First-principles data

Task: estimate the PBEsol result for Ba$_2$NiPtRu$_2$Ge$_4$ (space group P$\bar{4}$m2) ((001) in-plane biaxial strain of +0.75%).
Answer: average volume per atom 20.4 Å^3/atom

Q: What does PET-OMat-S (machine-learned potential) give for Ru$_2$PdNi$_3$GeSi$_2$ (space group Ama2)?
A: The K$_0$ is 206 GPa.

Q: What does HSE06 give for Sc$_2$FeVO$_6$ (space group R3) ((0001) in-plane biaxial strain of -1.6%)?
A: The net magnetic moment μ is 0.70 μ_B/atom.

Task: estimate the HSE06 result for Ti4SnSe6Te4 (space group P3m1).
Answer: DOS near E$_F$ (about ±0.4 eV) 0.273 states/eV per atom

Task: estimate the HSE06 result for MgZn$_3$Hg$_2$S$_2$Se$_4$ (space group Cm).
Answer: calculated bandgap 1.50 eV

Task: estimate the PBEsol result for Fe$_4$Ga (space group I4/m).
Answer: ΔH$_f$ -0.05 eV atom⁻¹

Q: What does r2SCAN give for Cd$_3$HgTe$_4$ (space group Fmm2) (uniaxial [110] strain of +1.5%)?
A: The electron effective mass m* is 0.06 mₑ.

Task: estimate the MACE-MPA-0 (machine-learned potential) result for Hf3TaTi4 (space group P4/mmm).
Answer: lowest optical-branch frequency at the BZ center (negative for an imaginary mode) 50.71 cm-1

Task: estimate the r2SCAN+rVV10 result for NbHfPt$_2$Se$_8$ (space group C2/m).
Answer: ΔH$_f$ -0.82 eV atom⁻¹

Task: estimate the WC result for WCr$_2$PtN (space group P4/mmm).
Answer: DOS near E$_F$ (about ±0.4 eV) 0.880 states/eV per atom and maximum local spin moment 1.787 μB

Q: What does SevenNet-0 (machine-learned potential) give for K$_6$H$_2$ClF$_3$ (space group Cm)?
A: The average volume per atom is 23.0 Å^3/atom.

Task: estimate the r2SCAN+rVV10 result for C$_{14}$H$_{16}$Cu$_2$N$_8$S$_4$ (space group P$\bar{1}$) (external pressure of 1 GPa).
Answer: net magnetic moment μ 0.05 μ_B/atom